With r²SCAN+rVV10, we obtain for C₂₀H₂₂N₄O₆ (No. 2) a mean Bader charge (C) of 0.19 e, a mean Bader charge (H) of 0.12 e, a mean Bader charge (O) of -0.76 e and a mean Bader charge (N) of -0.51 e.

Calculations on Zr₆GeAs₃P₂ (No. 12) with r²SCAN yield a mean Bader charge (Zr) of 1.68 e, a mean Bader charge (Ge) of -1.62 e, a mean Bader charge (As) of -1.57 e and a mean Bader charge (P) of -1.88 e.

Calculations on MgHf2ZrN4 (Imma) with r²SCAN yield a mean Bader charge (Mg) of 1.73 e, a mean Bader charge (Hf) of 2.17 e, a mean Bader charge (Zr) of 2.03 e and a mean Bader charge (N) of -2.03 e.

Calculations on TiNiIr₂ (No. 123) with r²SCAN yield a mean Bader charge (Ti) of 1.60 e, a mean Bader charge (Ni) of 0.01 e and a mean Bader charge (Ir) of -0.80 e.

Calculations on Ti₄SiN₂S (No. 187) with r²SCAN yield a mean Bader charge (Ti) of 1.56 e, a mean Bader charge (Si) of -1.14 e, a mean Bader charge (N) of -1.90 e and a mean Bader charge (S) of -1.32 e.

With r²SCAN, we obtain for ScTi₂NiIr₂Al₃ (No. 38) a mean Bader charge (Sc) of 1.54 e, a mean Bader charge (Ti) of 1.46 e, a mean Bader charge (Ni) of -3.07 e, a mean Bader charge (Ir) of -2.87 e and a mean Bader charge (Al) of 1.45 e.

Calculations on BaSiO3 (P-1) with r²SCAN yield a mean Bader charge (Ba) of 1.65 e, a mean Bader charge (Si) of 3.30 e and a mean Bader charge (O) of -1.65 e.

Calculations on Sr₈CuZn₂ (No. 2) with r²SCAN yield a mean Bader charge (Sr) of 0.95 e, a mean Bader charge (Cu) of -2.71 e and a mean Bader charge (Zn) of -2.44 e.

Calculations on Pd₈AlGe₂ (No. 12) with r²SCAN yield a mean Bader charge (Pd) of -0.37 e, a mean Bader charge (Al) of 1.91 e and a mean Bader charge (Ge) of 0.53 e.

Calculations on post-perovskite calcium ruthenium trioxide with r²SCAN yield a mean Bader charge (Ca) of 1.58 e, a mean Bader charge (Ru) of 1.81 e and a mean Bader charge (O) of -1.13 e.

Calculations on YCo₉Si₂ (No. 141) with r²SCAN yield a mean Bader charge (Y) of 1.77 e, a mean Bader charge (Co) of -0.23 e and a mean Bader charge (Si) of 0.15 e.

Calculations on LaY₂Cu₂Al₇ (No. 166) with r²SCAN yield a mean Bader charge (La) of 1.35 e, a mean Bader charge (Y) of 1.41 e, a mean Bader charge (Cu) of -1.49 e and a mean Bader charge (Al) of -0.17 e.

Calculations on YScRh (Pnma) with r²SCAN yield a mean Bader charge (Y) of 1.51 e, a mean Bader charge (Sc) of 1.33 e and a mean Bader charge (Rh) of -2.84 e.

With r²SCAN+U, we obtain for brannerite-type PuTi₂O₆ a mean Bader charge (Pu) of 2.57 e, a mean Bader charge (Ti) of 2.39 e and a mean Bader charge (O) of -1.23 e.

With r²SCAN, we obtain for Ni₁₂GeB₅ (No. 71) a mean Bader charge (Ni) of 0.08 e, a mean Bader charge (Ge) of 0.01 e and a mean Bader charge (B) of -0.19 e.

Calculations on anhydrous ammonia (No. 198) with r²SCAN+rVV10 yield a mean Bader charge (N) of -1.20 e and a mean Bader charge (H) of 0.40 e.